DFT results

Formula  System  Theory  Remark  Mean initial-state Ga 2p core-electron binding energy shift (ΔCEBE) induced by the defect on 3 atoms lying 2.0 Å from its centre [eV]  Defect-induced initial-state ΔEB(Al 2p) for one atom at a distance of 2.1 Å from the defect center [eV]  Mean initial-state N 1s core-electron binding energy shift (ΔCEBE) induced by the defect on 3 atoms lying 3.1 Å from its centre [eV]  Mean initial-state N 1s core-electron binding energy shift (ΔCEBE) induced by the defect on 9 atoms lying 3.2 Å from its centre [eV]  Defect-induced initial-state ΔEB(Al 2p) for one atom at a distance of 3.2 Å from the defect center [eV]
epitaxial Al₀.₂₅Ga₀.₇₅N on GaN(0001) with no misfit strain relaxation  N vacancy (charge +1; 6.1 Å into the Al0.25Ga0.75N from the interface at the Ga face (0001) of GaN; nearest its centre are Ga at 2.0 Å, Ga at 2.0 Å and Ga at 2.0 Å) in a stack  PBEsol on HSE06 geometries  atoms' shifts narrowly missed their lab check; one small model of the interface; the alloy is an ordered stand-in  0.88  1.10  0.50  0.45  0.30